First-principles data

the aqueous half-reaction [Ce(H2O)9]⁴⁺ + e⁻ ⇌ [Ce(H2O)8]³⁺ + H2O | ωB97M-V/SMD//B3LYP-D4 with no outer waters and a literature proton hydration energy (remark: this method missed its lab check; the method's mean absolute error on like measurements is 0.49 V) | standard reduction potential vs SHE: 2.92 V
titanium disilicide (space group Fddd, no. 70), decohesion between adjacent (110) planes, C54-type structure, setting with b < a < c, cleavage between layers 0.72 Å apart, Si termination on both faces | r²SCAN (remark: not checked against measurements; r2SCAN probably overstates the clean faces' magnetism) | relaxed work of separation (both faces together, in the 1×1 cell): 3.78 J/m² | rigid work of separation (both faces together, unrelaxed): 4.93 J/m² | peak traction (in rigid separation): 30.9 GPa | opening at the peak traction: 0.68 Å | rigid work of separation per broken bond: 0.57 eV
amorphous gallium-zinc oxide (1:1 Ga:Zn), O atom (neighbours Ga at 1.86 Å (which has 3 O), Ga at 1.88 Å (4 O), Zn at 1.95 Å (4 O); 3.01 Å from the defect) at an O vacancy (charge +1; the missing O was bonded to 1 Ga and 2 Zn; nearest metals Ga at 1.6 Å, Zn at 1.8 Å, Zn at 2.3 Å, Ga at 3.1 Å and Ga at 3.5 Å) | r²SCAN (remark: not checked against measurements; a learned potential made the glass; this form is never the stable one in HSE06) | isotropic ¹⁷O hyperfine coupling: -36.2 MHz | principal ¹⁷O hyperfine value (smallest in size): -18.4 MHz | principal ¹⁷O hyperfine value (middle in size): -18.6 MHz | principal ¹⁷O hyperfine value (largest in size): -71.7 MHz
alpha-quartz silicon(IV) oxide (space group P3221, no. 154), As–H defect pair (As_Si–H_i), charge -1, spin 1/2, about C1 symmetry, nucleus: Si with 4 O at 1.60 to 1.63 Å, 3.04 Å from the atom with the most spin | PBEsol on HSE06 geometries (remark: this charge is never the stable one) | net spin on the atom (in its Voronoi cell): 0.002 electrons
diamond-cubic Ge (space group Fd-3m), C on Ge's site next to interstitial H, at the measured lattice, charge -1, C3v symmetry, local vibrational mode: the highest of 4, mainly a stretch of C-H | r²SCAN | share of the mode's kinetic energy (on the defect's H): 0.93 | share of the mode's kinetic energy (on the defect's C): 0.07 | angle of the motion from a ⟨111⟩ direction (for the defect's H): 0 degrees
gas-phase dissociative ionization e⁻ + IrCp(thf) → Ir(thf) + Cp⁺ + 2 e⁻, thf: tetrahydrofuran | ωB97M-V//ωB97X-D3(BJ) (remark: not checked against measurements; includes a large, rough spin-orbit shift; a ground state's spin is unsure) | thermochemical threshold energy at 0 K: 11.86 eV
aqueous cleavage of the Al-F bond of [AlF(H2O)4-F]⁺ by F⁻, 3 additional explicit H₂O, etchant at 1 mol L⁻¹, path starting with binding of the new group at the metal center | ωB97M-V/SMD//B3LYP-D4 (remark: this method missed its lab check) | Gibbs energy of the reactant complex relative to the separated reactants (25 °C): -12.8 kJ/mol | Gibbs energy of the first transition state relative to the separated reactants (Al-F forms, 25 °C): 27.1 kJ/mol | Gibbs energy of the intermediate relative to the separated reactants (with the bond whole and a new group other than water on the metal, 25 °C): -38.2 kJ/mol | Gibbs energy of the second transition state relative to the separated reactants (Al-F breaks, 25 °C): 27.3 kJ/mol | Gibbs energy of the product complex relative to the separated reactants (25 °C): -14.3 kJ/mol
bare Al(111), C atom (in CH3; bonded to 3 H, and to Al of the surface) of reacted InMe3 (split into C2H6In (on Al) and CH3 (on Al)), coverage 0.91 per nm² | r2SCAN+rVV10 (remark: other products may be lower) | bond length C-H: 1.09 Å | bond length C-Al (to the surface): 2.01 Å | height above the adsorbate-free surface's top heavy atom: 2.6 Å
gas-phase dissociation EtSH → C2H5 + SH, parent molecule: ethanethiol | B2GP-PLYP-D3(BJ)//ωB97X-D3(BJ) (remark: not checked against measurements) | bond dissociation energy at 0 K: 3.02 eV
HF on the silicon-terminated PtSi(011) surface, Miller index referred to axes b < a < c | detailed balance with unit sticking on rev-vdW-DF2 (remark: this method missed its lab check on binding energies) | log10 of the desorption rate constant in s⁻¹ (200 °C): 11.7 | log10 of the desorption rate constant in s⁻¹ (300 °C): 12.0 | log10 of the desorption rate constant in s⁻¹ (400 °C): 12.1
zinc monoxide, Zn-site Hf, q = +2, n_def = 1 × 10²⁰ cm⁻³, no scattering by free carriers | PBEsol (partly with r2SCAN force constants) + T-matrix and Boltzmann transport (remark: the same calculation in r2SCAN missed its lab check on dopants that give free carriers; the defect's scattering is probably a little low; the change in the bonds probably reaches beyond the atoms calculated) | mean phonon-defect scattering rate from the force-constant change alone (1.5 THz): 40 ns⁻¹ | mean phonon-defect scattering rate from the force-constant change alone (2 THz): 48 ns⁻¹ | mean phonon-defect scattering rate from the force-constant change alone (3 THz): 37 ns⁻¹ | mean phonon-defect scattering rate from the force-constant change alone (4 THz): 32 ns⁻¹
sapphire (aluminum(III) oxide), vacancy–vacancy defect pair (v_O–v_O), most stable geometry for each charge state | r²SCAN (remark: not checked against measurements) | relaxation volume (charge +1, Fermi level at the valence band top): 0.1 Å³ | relaxation volume (charge +1, Fermi level at the conduction band bottom): 8.0 Å³
surface reaction CH3OH(a) → CH3(a) + OH(a) over Al-terminated TiAl(110) (γ phase) | optB88-vdW//rev-vdW-DF2 (remark: not checked against measurements) | reaction energy (each species adsorbed separately): -1.24 eV
aqueous cleavage of the Si-O bond of Si(OSiH3)2F-OSiH3 (a cluster model of SiO2) by water (helped by NH4⁺), with 3 extra explicit water molecules and 1 M etchant, via an associative route | ωB97M-V/SMD//B3LYP-D4 (remark: this method missed its lab check) | Gibbs energy barrier at 25 °C (largest rise from the reactants or any minimum reached first): 66.3 kJ/mol | log10 of the Eyring rate per bond in s⁻¹ (25 °C, 1 mol/L of etchant): 1.2 | log10 of the second-order Eyring rate constant per bond in L mol⁻¹ s⁻¹ (25 °C, dilute limit): 1.2
β-Si3N4(0001) slab capped with 6.0 OH/nm² and 6.0 NH/nm², etch step (*N)2(*NH)SiF + HF(g) + H2O(g) → (*N)2SiF2···*NH2 + H2O(g) (HF adding across the Si-N back bond (to *NH), with H2O as the proton's relay), A_cell = 1.50 nm² | HSE06-D3(BJ)//r2SCAN+rVV10 (remark: not checked against measurements; the surface is metastable, as it has a lower form) | co-adsorption energy of both molecules before reaction (negative if bound): -1.12 eV | reaction energy (from the separated reactants to the separated products): 0.36 eV | reaction energy (from the separated reactants to the adsorbed products, before desorption): -0.07 eV | desorption energy of the gaseous product: 0.43 eV
monoclinic zirconium(IV) oxide (space group P21/c, no. 14), C–vacancy defect pair (C_O–v_O), charge -1, spin 1/2, on the O site with 4 Zr at a mean 2.21 Å and the O site with 3 Zr at a mean 2.09 Å, about C1 symmetry, nucleus: Zr with 5 O at 2.11 to 2.20 Å and 1 C at 2.12 Å, 4.15 Å from the atom with the most spin | PBEsol on HSE06 geometries | net spin on the atom (in its Voronoi cell): 0.160 electrons
gas-phase LaFCl2 fragmenting into LaFCl and atomic chlorine | PBE0-D3(BJ)//ωB97X-D3(BJ) (remark: not checked against measurements) | bond dissociation energy at 0 K: 5.25 eV
lone Cl ad-atom on Ta(110) | transition-state theory on r2SCAN+rVV10 (remark: this method missed its lab check on barriers) | rate per path of hopping in the easiest direction (25 °C): 410000 s⁻¹ | rate per path of hopping in the easiest direction (100 °C): 8.7e+06 s⁻¹ | rate per path of hopping in the easiest direction (250 °C): 2.8e+08 s⁻¹ | rate per path of hopping in the easiest direction (400 °C): 1.9e+09 s⁻¹
gas-phase dissociative attachment (e + Ir(CO)2(NO) → NO⁻ + Ir(CO)2) | PBE0-D3(BJ)//ωB97X-D3(BJ) (remark: not checked against measurements) | thermochemical threshold energy at 0 K: 1.98 eV
fragmentation pathway [MnH(CO)5]⁺ → Mn(CO)5 + [H]⁺ (gas phase) | ωB97M-V//ωB97X-D3(BJ) (remark: not checked against measurements; far from the other functionals; the double hybrid and the other functionals disagree) | dissociation energy at 0 K: 8.18 eV
surface reaction CH2C(C)O(ads) + O(ads) → CHC(C)O(ads) + OH(ads) on Rh(211) | optB88-vdW//rev-vdW-DF2 (remark: the same calculation in rev-vdW-DF2 missed its lab check) | activation barrier from the separately adsorbed reactants: 1.80 eV
surface dissociation step CH2NH* + * → CH2N* + H* on N/Ti-terminated TiN(100) | harmonic transition-state theory on optB88-vdW//rev-vdW-DF2 (remark: the same calculation in rev-vdW-DF2 missed its lab check on barriers) | log10 of the forward rate constant in s⁻¹ (200 °C): 2.1 | log10 of the forward rate constant in s⁻¹ (300 °C): 4.0 | log10 of the forward rate constant in s⁻¹ (400 °C): 5.4 | log10 of the backward rate constant in s⁻¹ (300 °C, per site at unit coverages): 7.2 | log10 of the reaction probability per collision from the gas (300 °C): -3.3
clean W(110), reaction HfCp(NMe2)3 → Hf(C5H5)(NMe2)2* + NMe2* (HfCp(NMe2)3 = (cyclopentadienyl)tris(dimethylamido)hafnium) at a full inhibitor layer of bis(dimethylamino)dimethylsilane (bound by SiMe2(NMe2)2 → SiC4H12N* + C2H6N*; 1.3 per nm²), supercell area 1.48 nm², p_gas = 10 Pa | transition-state theory on r2SCAN+rVV10 (remark: not checked against measurements; an unconfirmed saddle; the inhibitors move aside, over an unknown barrier; the product can fall back, so it assumes a further step that takes 1 s; with estimated vibrations) | log10 of the net rate per site in s⁻¹, ignoring competing reactions (150 °C): -32.5 | log10 of the net rate per site in s⁻¹, ignoring competing reactions (250 °C): -30.1 | log10 of the net rate per site in s⁻¹, ignoring competing reactions (350 °C): -28.4
first transition state in the aqueous cleavage of the Si-O bond of SiH2(SiH3)-OH (a cluster model of silicon) by H3PO4, 3 further explicit waters, etchant at 1 mol/L, associative path; at this point: Si-O forms and H transfer | ωB97M-V/SMD//B3LYP-D4 | Si-O Wiberg bond order (bond to the leaving group): 0.46 | intrinsic atomic orbital charge on the central Si: 0.82 e | intrinsic atomic orbital charge on the leaving O: -0.82 e | Si-O Wiberg bond order (forming bond): 0.35
freestanding (011)-oriented Hf0.5Zr0.5O2 thin film 8 cation layers thick, cut from the ferroelectric orthorhombic Pca2_1 phase, polarized along c, alternating planes of hafnium and zirconium, F⁻ attached to the positive face and fluorine substituted for oxygen on the negative face, 1 of each per 37 Å² | HSE06 on r2SCAN+rVV10 geometries (remark: not checked against measurements; rough, as the bare film leaves this phase) | energy change from the bare film (per pair of charges put on the faces, taking up HF and giving off H2O, negative if favorable): -1.802 eV
surface reaction IrCl3(ads) + Si(ads) → IrCl2(ads) + SiCl(ads) on Ir(111) | r2SCAN+rVV10//rev-vdW-DF2 (remark: the same calculation in rev-vdW-DF2 missed its lab check; the barrier may be too low, as DFT didn't follow the whole path; a lower minimum lies just before the saddle) | activation barrier from the separately adsorbed reactants: 0.03 eV
the gas-phase reaction TiCl3(OH) → TiCl2(OH) + Cl | a collision-limit estimate on PBE0-D3(BJ) (remark: not checked against measurements) | log10 of an upper bound on the high-pressure rate constant in s⁻¹ (200 °C): -24.6 | log10 of an upper bound on the high-pressure rate constant in s⁻¹ (300 °C): -17.4 | log10 of an upper bound on the high-pressure rate constant in s⁻¹ (400 °C): -12.3
I1 stacking fault on (0 0 0 1) with displacement vector 1/6[2 0 -2 3] in hcp Ru | GGA-PBEsol (remark: not checked against measurements) | stacking fault energy: 0.357 J/m²
gas-phase reaction Ti(NEt2)4 → Ti(NHEt)(NEt2)3 + C2H4 | r2SCAN-D4//PBE0-D3(BJ) (remark: not checked against measurements) | activation enthalpy at 298 K (one step): 249.1 kJ/mol
gaseous MoBr3Cl | ωB97M-V//ωB97X-D3(BJ) (remark: the singlet is spin-contaminated, so the true gap may be twice this) | energy of the singlet relative to the triplet: 33.8 kJ/mol
2H-MoSe2 (P63/mmc) with 6.25% of the Se atoms replaced by Cl (2.0×10²¹ cm⁻³), bulk layered structure, periodically repeated neutral impurities, r2SCAN+rVV10 lattice of the pure host, spin-orbit coupling not included | TASK on r2SCAN+rVV10 geometries (remark: not checked against measurements; its carriers are neither clearly free nor bound) | theoretical mean energy of the majority-spin impurity band in the gap (above the valence band edge): 0.97 eV | theoretical bottom of the majority-spin impurity band in the gap (above the valence band edge): 0.64 eV | theoretical top of the majority-spin impurity band in the gap (above the valence band edge): 1.36 eV | filling of the majority-spin impurity band in the gap: 87 % | share on Cl of the majority-spin impurity band in the gap: 7 % | share on Cl's neighbors of the majority-spin impurity band in the gap: 81 %
the gas-phase oxidative addition Ir(acac)(CO) + SiH2Cl2 → Ir(SiH2Cl)(acac)Cl(CO), acac: acetylacetonate | PBE0-D3(BJ)//ωB97X-D3(BJ) (remark: the same calculation in ωB97M-V missed its lab check on transition metals' reaction enthalpies) | reaction enthalpy at 298 K: -198.2 kJ/mol